Computed values

r2SCAN+rVV10//rev-vdW-DF2 predicts that CH3N(CH2)CHC(CH2)O adsorbed on the NiSi (010) facet terminated by nickel and silicon (b axis shortest, c axis longest) (remark: the same calculation in rev-vdW-DF2 missed its lab check) has a formation energy (against CH4(g), H2O(g), NH3(g) and H2(g)) of 3.75 eV.
RPBE//rev-vdW-DF2 predicts that CHCHCH/Ni2Al3(10-11) (Al-terminated) (remark: the same calculation in rev-vdW-DF2 missed its lab check) has a formation energy (against CH4(g) and H2(g)) of 3.26 eV.
RPBE//rev-vdW-DF2 gives CH2CH2I adsorbed on CO-precovered Ir(111) with 7.8 CO per nm² (surface cell area 1.03 nm²) (remark: the same calculation in rev-vdW-DF2 missed its lab check on clean surfaces; the layer rearranges into a higher form than its reference, and a lower one may exist) a formation energy (against CH4(g), HI(g) and H2(g)) of 3.66 eV and a change in adsorption energy from the clean surface (positive if weaker) of 1.87 eV.
optB88-vdW//rev-vdW-DF2 predicts that CH3O coadsorbed with acac on Mo(321) (acac preadsorbed at 1.8 nm⁻²) (1.67 nm² cell, acac: acetylacetonate) (remark: the same calculation in rev-vdW-DF2 missed its lab check on clean surfaces; the layer has a lower arrangement that the search missed) has a formation energy (against CH4(g), H2O(g) and H2(g)) of -0.96 eV.
rev-vdW-DF2 predicts that NH2NH adsorbed on the Rh (100) facet (remark: this method missed its lab check) has a formation energy (against NH3(g) and H2(g)) of 0.35 eV.
r2SCAN+rVV10//rev-vdW-DF2 predicts that SiH3SiH2SiH2 adsorbed on Si-terminated PtSi(011) (b < a < c) precovered with 5.1 F nm⁻² (surface cell area 1.58 nm²) (remark: the same calculation in rev-vdW-DF2 missed its lab check on clean surfaces) has a formation energy (against SiH4(g) and H2(g)) of -0.47 eV and a change in adsorption energy from the clean surface (positive if weaker) of 0.73 eV.
r2SCAN+rVV10//rev-vdW-DF2 predicts that HCOO adsorbed on C2H5-precovered Ru(0001) with 4.9 C2H5 per nm² (surface cell area 1.02 nm²) (remark: the same calculation in rev-vdW-DF2 missed its lab check on clean surfaces; the layer has a lower arrangement that the search missed; the search may have missed a lower arrangement of the layer) has a formation energy (against H2O(g), CH4(g) and H2(g)) of 0.49 eV and a change in adsorption energy from the clean surface (positive if weaker) of -0.24 eV.
DFT-HSE06 predicts that F_O in amorphous In-Ga-Zn-O (In:Ga:Zn = 2:2:1) (relative to half a molecule each of F2 and O2, electron chemical potential at the CBM, O site with original nearest neighbours Zn at 1.98, 1.99 Å and In at 2.13, 2.33 Å) (remark: a learned potential made the glass; not checked against measurements; one site in one model; includes a lasting rearrangement of the glass) has a formation energy (charge +1) of -0.86 eV.
r2SCAN+rVV10//rev-vdW-DF2 gives SiH2Cl adsorbed on (100)-oriented, Co/Si-terminated CoSi after prior adsorption of 4.3 PF3 per nm² (surface cell area 1.17 nm²) (remark: the same calculation in rev-vdW-DF2 missed its lab check on clean surfaces; the slab's lower magnetic state isn't used) a formation energy (against SiH4(g), HCl(g) and H2(g)) of -1.83 eV and a change in adsorption energy from the clean surface (positive if weaker) of 0.71 eV.
r2SCAN+rVV10//rev-vdW-DF2 predicts that hfac adsorbed on Al-terminated θ-CuAl2(001) precovered with 8.2 F per nm² (1.83 nm² cell, hfac: hexafluoroacetylacetonate) (remark: the same calculation in rev-vdW-DF2 missed its lab check on clean surfaces; the surface itself rearranges; the layer rearranges into a lower form than its reference; an adsorbed state may be short-lived; may include a further rebuilding of the surface) has a formation energy (against H2O(g), CH4(g), HF(g) and H2(g)) of 6.95 eV and a change in adsorption energy from the clean surface (positive if weaker) of 0.00 eV.
DFT-r2SCAN predicts that a near-interfacial F_i defect in the SiO2-on-Si(001) structure (model #2) (interface 1, 1.3 Å into the Si, coordinated by 2 Si in charge state +1 and 1 Si in charge state -1, Fermi level at the valence-band maximum of Si, relative to the F2 molecule) (remark: one site in one model; includes a wider rearrangement of the stack; its rebonding leaves an atom further out short of a bond; the defect moves or rebonds away from this site; its depth differs with its charge; not checked against measurements) has a formation energy (charge -1) of -3.26 eV.
RPBE//rev-vdW-DF2 gives atomic H adsorbed on Al/Ni-terminated NiAl(110) precovered with 11.0 H per nm² (1.64 nm² cell) (remark: the same calculation in rev-vdW-DF2 missed its lab check on clean surfaces) a formation energy (against H2(g)) of 0.10 eV.